Within r2SCAN with the gap of HSE06, with independent particles, Li₅NbO₅ in C2/m, no. 12 is found to have a highest principal long-wave refractive index of 1.90 and an energy of the single oscillator that stands for its dispersion of 8.8 eV.
Within r2SCAN with the gap of HSE06, with independent particles, NaLa5Mg4W4O24 in Cm is found to have a highest principal long-wave refractive index of 2.08 and an energy of the single oscillator that stands for its dispersion of 8.7 eV.
beta-aluminium titanate in Cmcm, no. 63 was studied in r2SCAN with the gap of HSE06, with independent particles, where its highest principal long-wave refractive index equals 1.96 and its energy of the single oscillator that stands for its dispersion equals 9.2 eV.
γ-Ag2WO4 in Fd-3m (gap: own) was studied in r2SCAN, with independent particles, where its highest principal long-wave refractive index equals 2.19 and its energy of the single oscillator that stands for its dispersion equals 6.9 eV.
Within r2SCAN with the gap of HSE06, with independent particles, MgB₉N in R3̄m, no. 166 is found to have a highest principal long-wave refractive index of 2.68 and an energy of the single oscillator that stands for its dispersion of 6.6 eV.
K₂ZnGeTe₄ in I4̄2m, no. 121 was studied in r2SCAN with the gap of HSE06, with independent particles, where its highest principal long-wave refractive index equals 2.87 and its energy of the single oscillator that stands for its dispersion equals 4.0 eV.
K₂Ti(AsO₄)₂ in P3̄, no. 147 (gap: G0W0) was studied in r2SCAN with the gap of G₀W₀@r2SCAN, with independent particles, where its highest principal long-wave refractive index equals 1.67 and its energy of the single oscillator that stands for its dispersion equals 10.4 eV.
Within r2SCAN with the gap of HSE06, with independent particles, Bi3SbO7 in P-1 is found to have a highest principal long-wave refractive index of 2.27 and an energy of the single oscillator that stands for its dispersion of 7.4 eV.
PbSn3O8 in P3221 was studied in r2SCAN with the gap of HSE06, with independent particles, where its highest principal long-wave refractive index equals 1.86 and its energy of the single oscillator that stands for its dispersion equals 6.7 eV.
Within r2SCAN+rVV10 with the gap of HSE06, with independent particles, BaGa₂As₂ in P2₁/c, no. 14 is found to have a highest principal long-wave refractive index of 3.49 and an energy of the single oscillator that stands for its dispersion of 3.5 eV.
Within r2SCAN with the gap of HSE06, with independent particles, TiSn2O4 in P42/mbc is found to have a highest principal long-wave refractive index of 2.47 and an energy of the single oscillator that stands for its dispersion of 5.2 eV.
Ca₅In₂Sb₆ in Pbam, no. 55 was studied in r2SCAN+rVV10 with the gap of HSE06, with independent particles, where its highest principal long-wave refractive index equals 3.79 and its energy of the single oscillator that stands for its dispersion equals 2.5 eV.
cubic perovskite strontium titanium oxide was studied in r2SCAN with the gap of HSE06, with independent particles, where its highest principal long-wave refractive index equals 2.22 and its energy of the single oscillator that stands for its dispersion equals 7.2 eV.
Cd₂Sn₃O₈ in P4₃32, no. 212 was studied in r2SCAN with the gap of HSE06, with independent particles, where its highest principal long-wave refractive index equals 1.90 and its energy of the single oscillator that stands for its dispersion equals 8.2 eV.
Within r2SCAN with the gap of HSE06, with independent particles, Cu₆TaNbTe₈ in P4̄m2, no. 115 is found to have a highest principal long-wave refractive index of 3.04 and an energy of the single oscillator that stands for its dispersion of 3.9 eV.
Within r2SCAN+rVV10 with the gap of HSE06, with independent particles, BaSnS₃ in Pnma, no. 62 is found to have a highest principal long-wave refractive index of 2.62 and an energy of the single oscillator that stands for its dispersion of 5.3 eV.
Na₃MoN₃ in Cc, no. 9 was studied in r2SCAN with the gap of HSE06, with independent particles, where its highest principal long-wave refractive index equals 2.24 and its energy of the single oscillator that stands for its dispersion equals 5.9 eV.
CaTi₂SnO₆ in Amm2, no. 38 was studied in r2SCAN with the gap of HSE06, with independent particles, where its highest principal long-wave refractive index equals 2.20 and its energy of the single oscillator that stands for its dispersion equals 7.5 eV.
Within r2SCAN with the gap of HSE06, with independent particles, K2WO4 in C2/m is found to have a highest principal long-wave refractive index of 1.71 and an energy of the single oscillator that stands for its dispersion of 10.4 eV.
Sn₃GeO₈ in P3₂21, no. 154 (gap: HSE06) was studied in r2SCAN with the gap of HSE06, with independent particles, where its highest principal long-wave refractive index equals 1.81 and its energy of the single oscillator that stands for its dispersion equals 8.4 eV.
Cu2ZnSiS4 in Pmn21 was studied in r2SCAN+rVV10 with the gap of HSE06, with independent particles, where its highest principal long-wave refractive index equals 2.54 and its energy of the single oscillator that stands for its dispersion equals 6.3 eV.
Within r2SCAN+rVV10 with the gap of HSE06, with independent particles, In₇Te₁₀ in R32, no. 155 is found to have a highest principal long-wave refractive index of 2.93 and an energy of the single oscillator that stands for its dispersion of 3.9 eV.
Within r2SCAN with the gap of HSE06, with independent particles, Sr₅Ta₄O₁₅ in P3̄m1, no. 164 is found to have a highest principal long-wave refractive index of 2.05 and an energy of the single oscillator that stands for its dispersion of 9.2 eV.
Within r2SCAN with the gap of HSE06, with independent particles, Mg₃WN₄ in Pmn2₁, no. 31 is found to have a highest principal long-wave refractive index of 2.21 and an energy of the single oscillator that stands for its dispersion of 7.8 eV.
Mg4Te3Se in P-4m2 was studied in r2SCAN+rVV10 with the gap of HSE06, with independent particles, where its highest principal long-wave refractive index equals 2.24 and its energy of the single oscillator that stands for its dispersion equals 6.0 eV.
Within r2SCAN with the gap of HSE06, with independent particles, Sr₃CdO₄ in Pm3̄m, no. 221 is found to have a highest principal long-wave refractive index of 2.01 and an energy of the single oscillator that stands for its dispersion of 6.6 eV.
Cs₂CdGeTe₄ in I4̄2m, no. 121 was studied in r2SCAN+rVV10 with the gap of HSE06, with independent particles, where its highest principal long-wave refractive index equals 2.67 and its energy of the single oscillator that stands for its dispersion equals 4.4 eV.
Within r2SCAN with the gap of HSE06, with independent particles, ilmenite-type magnesium metagermanate in R3̄, no. 148 is found to have a highest principal long-wave refractive index of 1.80 and an energy of the single oscillator that stands for its dispersion of 12.7 eV.
Within r2SCAN with the gap of HSE06, with independent particles, double perovskite LiLa₂TaO₆ is found to have a highest principal long-wave refractive index of 2.07 and an energy of the single oscillator that stands for its dispersion of 9.6 eV.
Within r2SCAN+rVV10 with the gap of HSE06, with independent particles, Sr₃Ga₂As₄ in C2/c, no. 15 is found to have a highest principal long-wave refractive index of 3.13 and an energy of the single oscillator that stands for its dispersion of 3.9 eV.
Zn₃BeTe₄ in P4̄3m, no. 215 (gap: own) was studied in r2SCAN, with independent particles, where its highest principal long-wave refractive index equals 2.79 and its energy of the single oscillator that stands for its dispersion equals 4.8 eV.
BeTe in F-43m was studied in r2SCAN with the gap of HSE06, with independent particles, where its highest principal long-wave refractive index equals 2.59 and its energy of the single oscillator that stands for its dispersion equals 6.3 eV.